With rev-vdW-DF2//r2SCAN+rVV10, we obtain for the reaction (O)2HfCl2* + H2O → (O)2HfCl(OH)* + HCl (co-reactant's ligand exchange; following O-H* + HfCl4 → O-HfCl3* + HCl and then O-H* + O-HfCl3* → (O)2HfCl2* + HCl; the grafted Hf is bonded to two O and one OH of the surface) on amorphous SiO2 with 4.1 OH per nm² (1.45 nm² cell) (remark: r2SCAN+rVV10 missed its lab check on barriers; no saddle was found; one patch of a glass that a learned potential made) an E$_a$ from the adsorbed state of 1.35 eV.
With HSE06-D3(BJ)//r2SCAN+rVV10, we obtain for the reaction SiH2Cl2(g) → SiHCl2* + H* (dissociative adsorption) at the two atoms of one dimer (bare Si and bare Si) on clean Si(001)-2×1, strained by −3.0% in its plane (2.22 nm² cell) (remark: r2SCAN+rVV10 missed its lab check on barriers) an E$_a$ from the adsorbed state of 0.30 eV, a transition-state energy relative to the separated reactants of -0.35 eV, a barrier for the reverse reaction of 2.13 eV and a maximum uphill energy along the reaction pathway, from any state to any later one of 0.30 eV.